Formula & Symmetry & Case & Functional & Remark & Result \\
\hline
Y2Al3BN6 & Cm & at 3 GPa & r2SCAN & doubtful & hole effective mass (harmonic mean over directions) 3.368 m₀ \\
sodium gold copper oxide Na2AuCuO4 & Amm2 & - & LDA+U & - & lowest zone-centre optic mode frequency (negative when imaginary) 76.82 cm-1 \\